| Formula | Symmetry | Case | Theory | Remark | Result |
|---|---|---|---|---|---|
| tetragonal SrNiSi₃ | No. 107 | - | DFT-r2SCAN | - | net magnetization 0.0 μ_B/atom |
| tetragonal CrMn₄Cu₂Al₅Si₆ | No. 99 | - | DFT-r2SCAN | - | formation energy -0.3 eV per atom |
| Hf2Nb9Tc | C2/m | (100) surface | DFT-r2SCAN | - | γ_surf 2.2 J/m² |
| monoclinic Cs₂AgIn₂GaTe₆ | No. 15 | - | DFT-r2SCAN | - | G-modulus 9 GPa; elastic modulus 23 GPa |
| Sr2Ti3O8 | Cmm2 | - | DFT-r2SCAN | - | calculated density 4.82 g/cm^3; E_hull (compound itself excluded from the hull) 33 meV/atom; energy of cohesion 6.50 eV per atom |
| (102)-oriented tetragonal Cu₃AlS₄ surface | No. 121 | - | DFT-r2SCAN | - | γ_surf 0.6 J/m² |
| Zr7N6Cl2 | P-3m1 | (0001) surface | DFT-r2SCAN | - | E_vac − E_F 4.0 eV |
| cubic ScZr₆NbN₈ | No. 225 | - | DFT-PBEsol | - | volume per atom 12 A^3/atom |
| (100)-oriented orthorhombic Er₂SiO₄Se surface | No. 57 | - | DFT-r2SCAN | - | γ_surf 0.7 J/m² |
| AlB2-type ScB2 | P6/mmm | spin-orbit: if heavy | linear response in r2SCAN | - | λ 0.32 |
| rhombohedral KPbTiTaO₆ | No. 160 | - | DFT-r2SCAN | - | calculated density 7.50 g/cm^3; E_hull (compound itself excluded from the hull) 25 meV/atom; energy of cohesion 6.05 eV per atom |
| (0001)-oriented hexagonal CsTi₂SbO₆ surface | No. 173 | - | DFT-r2SCAN | may be polar | γ_surf 0.2 J/m² |
| triclinic Li₂SrCaCu₂Si₂S₈ | No. 1 | - | DFT-r2SCAN | - | total (electronic + ionic) dielectric constant 10 |
| rhombohedral P₄Se₃ | No. 160 | - | rev-vdW-DF2 | - | formation energy 0.0 eV per atom |
| tetragonal Zr₂O₃S | No. 129 | - | r2SCAN+rVV10 | - | volume per atom 12 A^3/atom |
| Er3BiMgSe3 | Pm-3m | - | r2SCAN+rVV10 | - | bulk modulus B_0 72 GPa |
| monoclinic Al₃BS₆ | No. 4 | - | DFT-r2SCAN | - | bulk modulus B_0 35 GPa |
| trigonal SrAlSn | No. 156 | - | r2SCAN with the coupling to phonons | - | Sommerfeld constant γ from r2SCAN 2.80 mJ/(mol K²) |
| LaY3O6 | Ia-3 | - | DFT-r2SCAN | - | calculated density 5.29 g/cm^3; E_hull (compound itself excluded from the hull) 26 meV/atom; energy of cohesion 7.13 eV per atom |
| orthorhombic W₃NiB₃ | No. 63 | - | DFT-r2SCAN | - | net magnetization 0.0 μ_B/atom |
| Sn5TeS4 | Cmc21 | (130) surface | DFT-r2SCAN | - | γ_surf 0.2 J/m² |
| tetragonal BeSiB₂N₄ | No. 82 | - | DFT-r2SCAN | - | net magnetization 0.0 μ_B/atom |
| (112̄1)-oriented hexagonal TaIrB₂ surface | No. 187 | - | DFT-PBEsol | - | γ_surf 2.2 J/m² |
| tetragonal AlNbO₄ | No. 109 | - | DFT-HSE06 | - | formation energy -2.9 eV per atom |